Calculated properties

a collision-limit estimate on ωB97M(2)//PBE0-D3(BJ) predicts that the gas-phase reaction [La(NMe2)3]2 → 2 La(NMe2)3 (remark: not checked against measurements) has an upper limit of log10 k∞ (k∞ in s⁻¹) at 200 °C of -3.4, an upper limit of log10 k∞ (k∞ in s⁻¹) at 300 °C of 0.6 and an upper limit of log10 k∞ (k∞ in s⁻¹) at 400 °C of 3.4.
HSE06 gives substitutional O on the S site of freestanding single-layer Janus MoSSe (2H phase) (remark: not checked against measurements) a formation energy of the neutral defect, referenced to O2 gas and α-S of -0.79 eV.
HSE06 predicts that a vacant N site (VN) in wurtzite GaN in P63mc, No. 186 (charge 0, spin 1/2, about Cs symmetry, nucleus: Ga with 4 N at 1.94 to 1.95 Å, 3.2 Å from the atom with the most spin) (remark: the isotropic part lacks core polarization) has a smallest-magnitude principal value of the ⁶⁹Ga hyperfine tensor of 62.4 MHz, an intermediate-magnitude principal value of the ⁶⁹Ga hyperfine tensor of 62.5 MHz and a gallium-69 hyperfine parameter along the principal axis of strongest coupling of 75.4 MHz.
r2SCAN+rVV10 with PBEsol's Born charges and ε∞ gives a SrTiO3–BaTiO3 perovskite superlattice with (001) orientation (2 and 2 cation planes in turn, stress-free, space group Cm, pseudocubic axes a ≤ b, single domain at 0 K and fixed strain) (remark: this method missed its lab check; seems to include a switch that may be irreversible; the cell is polar, so this may be a frozen ferroelectric's response; omits the quantum motion that keeps real SrTiO3 non-polar) an out-of-plane dielectric constant between fields of ±1 MV/cm of 287, a polarization induced by 1 MV/cm (normal to the layers, in the stiffer sense) of 5.12 μC/cm², an energy density stored at 1 MV/cm (normal to the layers, in the stiffer sense) of 2.40 J/cm³, a polarization induced by 1 MV/cm (normal to the layers, in the softer sense) of 45.57 μC/cm² and an energy density stored at 1 MV/cm (normal to the layers, in the softer sense) of 4.74 J/cm³.
HSE06 ΔSCF on r2SCAN+rVV10 geometries predicts that a C atom (bonded to 3 C) of intact adsorbed benzaldehyde on monoclinic HfO2(-111) hydroxylated to 2.3 bridged and 2.3 terminal OH groups/nm² (at a coverage of 0.76/nm²) (remark: not checked against measurements) has a core-level C 1s binding-energy shift (relative to C bonded to 3 C in gaseous benzaldehyde) of 0.07 eV.
HSE06 on r2SCAN geometries gives an O atom (bonded to 1 In, 1 Ga and 1 Zn; 3.68 Å from the defect) at interstitial H (charge -1; as a hydroxyl; nearest metals Ga at 2.6 Å, In at 2.7 Å, In at 2.8 Å, In at 2.9 Å and Zn at 2.9 Å) in amorphous mixed oxide of indium, gallium and zinc in the atomic proportions 1:4:1 (remark: such values missed their lab check; a learned potential made the glass; metals trap two of the electrons, and in HSE06 such forms are almost never as stable as charge +1; includes a lasting rearrangement of the glass) a ¹⁷O quadrupole coupling constant (C_Q) of 5.59 MHz.
harmonic transition-state theory on r2SCAN+rVV10//rev-vdW-DF2 gives POF3* → PF3* + O* on Mo(110) (remark: the same calculation in rev-vdW-DF2 missed its lab check on barriers) a log10(k1/s⁻¹), forward step, T = 200 °C of 11.9, a log10(k1/s⁻¹), forward step, T = 300 °C of 12.0, a log10(k1/s⁻¹), forward step, T = 400 °C of 12.1, a log10 of the reverse rate coefficient in s⁻¹ per surface site at 300 °C, for unit coverages of the reacting species of 0.7 and a log10 of the reactive sticking coefficient at 300 °C of 0.0.
PBEsol gives CaHgSn in P63mc (r2SCAN structure) a ρ₀λ product along a (constant mean free path approximation) of 49.4 ×10⁻¹⁶ Ω m², a c-axis ρ₀λ figure of merit in the constant-mean-free-path approximation of 104 ×10⁻¹⁶ Ω m² and a resistivity-mean free path product ρλ in the constant-λ approximation (from the orientationally averaged conductivity) of 59.9 ×10⁻¹⁶ Ω m².
r²SCAN predicts that hydrogen interstitial defect in a-In-Si-O, In/Si = 5/1 (q = +1, O–H group with O–In = 2.18, 2.26, 2.50 Å and H···O = 1.69 Å to the next O) (remark: a learned potential made the glass; this method's wavenumbers just missed their lab check) has an ω(O-H), harmonic stretch of 3170 cm^-1, a d_O-H of 0.991 angstrom and a q_Bader(H) of 0.59 e.
r²SCAN gives an In atom (bonded to 6 O; 2.87 Å from the defect) at interstitial H (charge +1; as a hydroxyl; nearest metals Zn at 2.3 Å, Ga at 2.5 Å, In at 2.6 Å, Zn at 2.8 Å and In at 2.9 Å) in low-density non-crystalline InGaZnO4 (mass density 5.53 g/cm³) (remark: not checked against measurements; a learned potential made the glass; without the cell's charged background, about 0.2 eV higher per unit of positive charge; with the core hole its sign may differ) an initial-state In 1s core-level binding energy shift relative to the In average in the defect-free film of 0.23 eV and an initial-state In 1s core-level shift (CLS) from the same atom's binding energy in the pristine structure of 0.39 eV.
detailed balance with unit sticking on optB88-vdW//rev-vdW-DF2 predicts that SiF3N(CH3)2 adsorbed on Mo/Si-terminated tetragonal MoSi2(110) (remark: the same calculation in rev-vdW-DF2 missed its lab check on binding energies) has a log₁₀ of the desorption rate coefficient in s⁻¹ at 200 °C of 10.3, a log₁₀ of the desorption rate coefficient in s⁻¹ at 300 °C of 11.6 and a log₁₀ of the desorption rate coefficient in s⁻¹ at 400 °C of 12.5.
unimolecular rate theory on ωB97M-V//PBE0-D3(BJ) gives gaseous Al(CH3CH(CH2)CH3)2I (10 Pa in 100 Pa of N2) (remark: this method missed its lab check on main-group rates) a lg(k/s⁻¹) at 100 °C, total for one-step unimolecular decomposition of -2.8, a lg(k/s⁻¹) at 200 °C, total for one-step unimolecular decomposition of 0.5, a lg(k/s⁻¹) at 300 °C, total for one-step unimolecular decomposition of 2.7, a lg(k/s⁻¹) at 400 °C, total for one-step unimolecular decomposition of 4.3 and a thermal decomposition temperature, defined by k = 0.01 s⁻¹ for total one-step unimolecular decomposition of 120 °C.